First-principles data

formula; functional; remark; log10(k1/s⁻¹), forward step, T = 200 °C; log10(k1/s⁻¹), forward step, T = 300 °C; log10(k1/s⁻¹), forward step, T = 400 °C; log10 of the reverse rate constant in s⁻¹ at 300 °C, per site at unit coverages
decomposition of chemisorbed or physisorbed AlBrI to surface-bound AlBr and I on Al/Sc-terminated Al3Sc(111); harmonic transition-state theory on optB88-vdW//rev-vdW-DF2; the same calculation in rev-vdW-DF2 missed its lab check on barriers; 11.9; 12.0; 12.1; 10.4